r2SCAN+rVV10 run on Br₆CuKTl (P1) finished: energy offset ΔE to the next same-spin valence band = 0.12 eV
DFT (r2SCAN) run on Nb2Mo3 (I4/mmm) finished: lightness (L*) = 82, CIE 1976 a* coordinate = 1, CIELAB b* = 0.00, C* = 1
r2SCAN+rVV10 shifted to the HSE06 gap run on Cl₆PuRbSn (P312) finished: RI (long-wavelength limit) = 1.71, high-frequency dielectric constant = 2.91, optical constant n at 589 nm = 1.73, long-wavelength birefringence = 0.053, birefringence at a wavelength of 589 nm = 0.059, Abbe number = 37
DFT (r2SCAN) run on Ba₄O₁₂Ru₃Ta (R3̄m) finished: effective hole mass parallel to the ab plane = 4.9 m0
DFT (r2SCAN) run on F₅NaPu (P1̄) finished: calculated Eg^dir = 1.33 eV
DFT (r2SCAN) run on GaSc₆Sn₂ (P6̄2m) finished: incompressibility = 74 GPa
r2SCAN+U run on F₁₂Rb₅Ti₂ (P1) finished: effective mass of holes in the a direction = 21 m0
r2SCAN shifted to the HSE06 gap run on Li₂SSe₃V₂ (P3m1) finished: calculated absorption edge offset above Eg = 0.14 eV, direct optical absorption onset E_onset at 10 μm⁻¹ = 1.59 eV, photovoltaic efficiency limit of a 0.5 μm film from direct optical transitions = 27.2 %